Simulation summary

trigonal ordered Sc0.5Ga0.5N (space group P3m1, no. 156), +1.5% biaxial strain in the (11-20) plane
functional: WC
average electron effective mass: 0.21 mₑ